Task: estimate the RPA, on RPBE's structures result for the (001) surface of Zr2ZnAs (Amm2) (sites: 2).
Answer: CO adsorption energy (RPA) -1.35 eV